Computed values

r2SCAN+rVV10 gives wurtzite AlN alloyed with Be and Si at 8.33% and 8.33% of the cation sites, respectively (stress-free, one quasi-random Al40Be4Si4N48 cell) a volumetric mass density of 3.270 g/cm^3, an effective polar-mode frequency perpendicular to the c-axis of 668 1/cm and an effective polar optical phonon frequency parallel to the c axis of 611 1/cm.
r2SCAN+rVV10 on rev-vdW-DF2 geometries predicts that an ordered monolayer of the thiol C11H24S (R-SH → RS* + ½ H2, R = undecyl) on pristine (100) face of TiN (3.2 molecules per nm², 2 per cell) (remark: not checked against measurements) has a ΔE<sub>rxn</sub> per molecule (vs uncoated surface + gas, negative if favourable) of -2.15 eV and a work function of the bare surface of 2.79 eV.
r2SCAN meta-GGA gives a Ga atom (neighbours O at 1.82, 1.85 and 1.94 Å; nearest metal Zn at 2.84 Å; 1.83 Å from the defect) with the most spin in its sphere at an O vacancy holding one H (charge 0; as H on metal; the missing O was bonded to 1 In, 1 Ga and 2 Zn; nearest metals Ga at 1.8 Å, Zn at 2.1 Å, In at 2.4 Å, Zn at 2.5 Å and Ga at 3.5 Å) in a-InGaZnO<sub>4</sub> obtained at a quenching rate of 3 K ps⁻¹ (remark: not checked against measurements; a learned potential made the glass; it may ionize in a larger cell; this method's Ga and In couplings were 30 to 70% too small in two measured radicals; the isotropic part lacks core polarization; this form is never the stable one in HSE06) a ⁶⁹Ga isotropic hyperfine coupling constant of 1575 MHz, a ⁶⁹Ga principal hyperfine coupling (smallest in magnitude) of 1511 MHz, an intermediate-magnitude ⁶⁹Ga A-tensor principal component of 1513 MHz and a gallium-69 principal hyperfine parameter A of largest magnitude of 1702 MHz.
ωB97M-V/SMD//B3LYP-D4 with no outer waters predicts that aqueous [Ni(HSO4)(H2O)5]⁺ (octahedral, triplet, ligand bound by 1 sulfuryl O, protonated at sulfuryl O; ligand, in any protonation state: sulfate) has an IAO-derived charge on the nickel atom of 1.41 e, an intrinsic atomic orbital charge on the hydrogen sulfate ligand of -0.9 e, an average IAO charge per water ligand of 0.10 e, a q<sub>IAO</sub>(most positive H) of 0.444 e and a spin density condensed to the nickel atom of 1.78.
ωB97M-V//PBE0-D3(BJ) gives the gas-phase reaction GeMe3(NHEt) → GeHMe3 + HN=CHMe (remark: not checked against measurements) a ΔH‡_298K for a single step of 302.0 kJ mol⁻¹, a Δ‡G (one step, 298 K, 1 bar) of 307 kJ mol⁻¹, a Δ‡G (one step, 500 K, 1 bar) of 308 kJ mol⁻¹ and a Δ‡G (one step, 700 K, 1 bar) of 310 kJ mol⁻¹.
r2SCAN meta-GGA predicts that an In atom (bonded to 5 O; 2.68 Å from the defect) at interstitial H (charge +1; as a hydroxyl; nearest metals In at 2.7 Å, Ga at 2.7 Å, In at 2.7 Å, In at 2.8 Å and In at 2.9 Å) in amorphous In-Ga-Zn oxide (In:Ga:Zn = 4:1:1) (remark: such values missed their lab check, which had only other elements; a learned potential made the glass) has a ¹¹⁵In quadrupolar coupling constant C_Q of 192 MHz and a η<sub>Q</sub> of 0.58.
rev-vdW-DF2 predicts that a 4-atom Pt cluster on bare β-Si3N4(0001) (lowest form found, unreacted with the surface) (remark: the same calculation in r2SCAN+rVV10 missed its lab check; the surface is metastable, as it has a lower form) has a binding energy per atom relative to isolated adatoms (positive = bound) of 0.05 eV, a reaction energy for cluster(N) → cluster(N−1) + isolated adatom, all adsorbed of -0.41 eV, a formation energy per atom relative to the bulk metal of 0.32 eV and an energy to split into supported clusters of 2 and 2 atoms of -0.55 eV.
r2SCAN meta-GGA gives Hf<sub>0.5</sub>Zr<sub>0.5</sub>O<sub>2</sub> in the polar orthorhombic Pca2_1 structure with Sc replacing 6.25% of the cations and O vacancies on 1.56% (compensating) and 1.56% (uncompensated) of the O sites (stress-free, one quasi-random Hf15Zr15Sc2O62 cell, uniform polarization reversal through the tetragonal structure) (remark: not checked against measurements) a ferroelectric switching barrier of 42.4 meV per formula unit, an energy difference between the reversed and initial states at fixed dopant positions of 4.6 meV per formula unit and a ferroelectric polarization P<sub>s</sub> along c, half of the total reversal 2P_s of 47.6 μC/cm².
ωB97M-V//r2SCAN+rVV10 predicts that the reaction C2H5* → H* + C2H4(g) (β-hydride elimination; the group's β H atom goes to the Si atom that bore the alkyl) at two neighbouring atoms of a step's edge (Si-C2H5 and Si-H) on otherwise H-covered 4H-SiC(000-1) with bilayer steps (2.62 nm² cell) (remark: not checked against measurements) has an activation energy barrier (E<sub>a</sub>) of 3.54 eV and a barrier for the back reaction of the adsorbed products of 2.50 eV.
PBEsol ΔSCF on r2SCAN+rVV10 geometries predicts that a surface Ta atom (bonded to 5 N, and to C of the adsorbate; 0.5 Å below the adsorbate-free surface's top heavy atom) beside reacted acetic acid (split into C2H3O (on Ta) and OH (on Ta)) on clean, distorted cubic TaN(100) surface (coverage 0.65 per nm²) (remark: its lab check passed, but had no case like this; the thin slab distorts; the surface is metastable, as it has a lower form; the slab is probably too thin, so it may be 0.4 eV off; other products may be lower) has a ΔBE(Ta 4f7/2) vs. the substrate peak of -0.62 eV.
ωB97M-V//ωB97X-D3(BJ) gives the gas-phase dissociative electron attachment e⁻ + ZnMe(NCO) → ZnMe⁻ + NCO (remark: not checked against measurements) a reaction threshold energy from thermochemistry at 0 K of 3.79 eV.
LC-ωPBE-D3(BJ)/SMD//B3LYP-D4 with no outer waters gives the aqueous conversion of [Fe(C6H4O2)2(H2O)2]⁻ (distorted octahedral, sextet, ligand bound by 4 phenolic O) to [Fe(C6H4O2)2(H2O)]⁻ (trigonal bipyramidal, sextet, ligand bound by 4 phenolic O) (balanced by liquid water; ligand, in any protonation state: catecholate) (remark: not checked against measurements) a ΔG° at 25 °C of 1.1 kJ mol⁻¹.
r2SCAN+rVV10 predicts that the band of the antisymmetric N-H stretch of weakly hydrogen-bonded NH2 bonded to Al (3 modes per cell) at the reacting site after the step N-H* + HfCl4 → N-HfCl3* + HCl on AlN(10-10), with one NH2 on each top Al and one H on each top N (0.9 nm² cell) (remark: noisy force constants; the product may have lower forms) has an intensity-weighted harmonic frequency ΣI_iω_i/ΣI_i of 3551 1/cm and a vibrational wavenumber in the harmonic approximation with hydrogen exchanged for deuterium of 2612 1/cm.
LDA on r2SCAN+rVV10 geometries gives V_O point defect at the 180° DW on (010) in o-Hf<sub>0.5</sub>Zr<sub>0.5</sub>O<sub>2</sub> (Pca2_1) (with the tetragonal pattern reversed and the polar layers in register, which is locally Pbca, cations ordered in planes that alternate along c, at +1% biaxial strain across the polar axis, charge +2, defect at (0.25, 0.75, 0.25) of the non-polar parent's cell, 3-fold O site, one defect per 53 Å² of wall, wall moving with oxygen crossing the cation plane) (remark: not checked against measurements) a clean-wall barrier for an equal wall area of 0.783 eV.
DFT (PBEsol) predicts that wurtzite GaN with Mg on 33.3% of the cation sites and Ta on 16.7% of the cation sites (stress-free, one quasi-random Ga24Mg16Ta8N48 cell) (remark: the same calculation in HSE06 missed its lab check) has a calculated energy gap (counting any defect levels) of 1.43 eV.
r2SCAN meta-GGA gives brittle cleavage parallel to the (-111) crystallographic plane of HfO<sub>2</sub> (No. 14) (baddeleyite structure, axes a < b < c, β = 100°, cut between atomic planes 0.67 Å apart, with O outermost on both sides) (remark: not checked against measurements) a work of cleavage into two relaxed (1×1) surfaces of 2.56 J/m², an unrelaxed cleavage energy (total for both faces) of 3.44 J/m², an ideal cleavage strength (rigid separation) of 28.6 GPa, a displacement jump at peak traction of 0.4 angstrom and a rigid separation energy per cut bond of 1.18 eV.
r2SCAN-D4//ωB97X-D3(BJ) gives gaseous C2F6 (name: hexafluoroethane) (remark: this method's mean absolute error is over its lab check's limit) an ionization energy without geometry relaxation of 13.37 eV.
ωB97M-V/SMD//B3LYP-D4 with 12 explicit outer waters predicts that the aqueous half-reaction [CoCl(H2O)5]²⁺ + e⁻ ⇌ [CoCl(H2O)5]⁺ (remark: the method's mean absolute error on like measurements is 0.19 V) has a standard redox potential (vs. SHE) of 1.88 V.
ωB97X-D3(BJ) predicts that gaseous SnCl(NH2)2 (name: diamidochlorotin) has a charge on the Sn atom from Hirshfeld population analysis (HPA) of 0.48 e, a charge on the Cl atom from Hirshfeld population analysis (HPA) of -0.24 e, a least positive Hirshfeld partial charge on an amido (NH2) ligand of -0.13 e, a highest Hirshfeld charge on an NH2 ligand of -0.11 e, a Hirshfeld ρ<sub>s</sub>(Sn) of 0.53 and a Hirshfeld ρ<sub>s</sub>(Cl) of 0.09.
RPBE on rescaled rev-vdW-DF2 geometries gives one Sb atom filling a single Ni vacancy 0.5 Å beneath the Ni/Si-terminated (111) facet of NiSi (axes b < a < c) (remark: the same calculation in rev-vdW-DF2 missed its lab check on pure metals; a host atom moved far off its site; metastable, as the impurity lies lower away from the site; reference state: metastable, as a structure with a displaced host atom lies over 1 eV lower) a segregation energy ΔE<sub>seg</sub> referenced to a like site 4.0 Å beneath the surface (negative values favour this site) of -3.26 eV.
r2SCAN+rVV10//rev-vdW-DF2 predicts that Mo(C<sub>6</sub>H<sub>6</sub>)<sub>2</sub> on Si-terminated Mo<sub>3</sub>Si(110) (remark: the same calculation in rev-vdW-DF2 missed its lab check) has a chemisorption or physisorption energy (negative if bound) of -1.11 eV and a formation energy w.r.t. Mo(s) + CH<sub>4</sub>(g) + H<sub>2</sub>(g) of 14.91 eV.
ωB97M-V//ωB97X-D3(BJ) gives the gas-phase fragmentation of SnI<sub>3</sub>⁺ to I⁺ and neutral SnI<sub>2</sub> (remark: not checked against measurements) a dissociation energy D_0 of 3.55 eV.
PBEsol+SOC + Landauer transport gives hcp Re (30-32)[1-210] symmetric tilt boundary (remark: the same calculation in r2SCAN missed its lab check) an AR of 1.22 fΩ m², a mean electron reflection probability of 54.1 % and an area-normalized Landauer conductance of 0.4421 ×10¹⁵ S/m².
r2SCAN meta-GGA predicts that interstitial Cl (Cl<sub>i</sub>) in ordered PbZr<sub>0.5</sub>Ti<sub>0.5</sub>O<sub>3</sub> (No. 160) (remark: this charge state isn't settled) has a minimum Cl–Ti interatomic distance in charge state -1 of 2.46 angstrom.
ωB97M-V//ωB97X-D3(BJ) predicts that the gas-phase reaction MoH2Cp2 + SiH3OSiOSiH3 → MoH(SiH(OSiH3)2)Cp2 (second reactant: a molecular model of a twofold Si, which is a silylene; surface modeled: silica) has an Eckart tunneling correction factor for the highest transition state at 100 °C of 1, an Eckart tunneling correction factor for the highest transition state at 200 °C of 1, an Eckart tunneling correction factor for the highest transition state at 300 °C of 1 and an Eckart tunneling correction factor for the highest transition state at 400 °C of 1.
PBE0-D3(BJ)//ωB97X-D3(BJ) gives the gas-phase electron-impact dissociative ionization AlCl(NCO) + e⁻ → Cl⁺ + Al(NCO) + 2e⁻ (remark: not checked against measurements) a reaction threshold energy from thermochemistry at 0 K of 16.14 eV.
ωB97M-V//ωB97X-D3(BJ) predicts that the gas-phase dissociation Sn(OMe)3⁺ → Sn(OMe)2 + OCH3⁺ (rearranged) (remark: not checked against measurements) has a dissociation energy D_0 of 0.69 eV.
HSE06 hybrid DFT gives Ta:HfO<sub>2</sub>, tetragonal P42/nmc, 12.5% cation-site substitution with 3.12% cation-site vacancies as charge compensation (stress-free, one quasi-random Hf27Ta4O64 cell) (remark: not checked against measurements; the tetragonal cell is distorted, and is tetragonal only on average) a min(a<sub>pc</sub>, b<sub>pc</sub>, c<sub>pc</sub>) of 5.048 angstrom, an intermediate edge length of the pseudocubic cell of 5.066 angstrom and a maximum pseudocubic lattice parameter of 5.207 angstrom.
scalar-relativistic CCSD(T) predicts that an isolated O⁰–Ga⁰ atom pair (lowest electronic state found, head-on collision, by centre-of-mass energy) (remark: not checked against measurements) has an apsis of the collision at 1 eV of 1.306 angstrom, an apsis of the collision at 3 eV of 1.261 angstrom, an apsis of the collision at 10 eV of 1.159 angstrom, an apsis of the collision at 30 eV of 1.008 angstrom, an apsis of the collision at 100 eV of 0.790 angstrom and an apsis of the collision at 300 eV of 0.579 angstrom.
PBE0-D3(BJ)//ωB97X-D3(BJ) predicts that the reactant complex of the gas-phase abstraction Pt(MeCp)(CH3)3 + CH3 → Pt(MeCp)(CH2)(CH3)2 + CH4 (doublet) (remark: not checked against measurements) has an enthalpy relative to the separated reactants at 298 K of -4.2 kJ mol⁻¹.
r2SCAN on r2SCAN+rVV10 geometries gives an F atom (in HF, which has no bond to the surface; bonded to H; donating an H bond to F) of reacted F2 (split into HF (with H from the slab, with no bond to the surface) and F (on Ru)) on Ru(0001) fully covered with fcc-site H (coverage 0.99 per nm²) (remark: other products may be lower) a ground-state partial charge on F from Bader analysis of -0.86 e, a F Bader charge (core-hole state, incl. hole charge) of -0.08 e and a Bader electrons gained by the adsorbate upon core-hole creation (overestimates the charge transfer) of 0.23.
CCSD(T)//ωB97X-D3(BJ) predicts that the vapor-phase elimination of atomic H from PtH<sub>2</sub> to give PtH (remark: not checked against measurements; includes a large, rough spin-orbit shift) has a BDE(0 K) of 3.13 eV.